Simulation summary

When the (100) TiMoCo2Ge2 surface in P-42c (ISPIN = 1) is calculated with r2SCAN+rVV10 (remark: may be polar), the surface energy σ is 2.94 J m⁻². When the (103) Cr3Mn2 surface in I4/mmm is calculated with r2SCAN+rVV10, the surface energy σ is 2.14 J m⁻².